1. wurtzite GaN (P63mc), Be on Ga's site next to Fe on Ga's site, charge -1, spin 5/2, about C1 symmetry, nucleus: Ga with 4 N at 1.94 to 1.96 Å, 3.24 Å from the atom with the most spin: PBEsol on HSE06 geometries quadrupole coupling eQVzz/h of ⁶⁹Ga 2.08 MHz, net spin on the atom (in its Voronoi cell) 0.013 electrons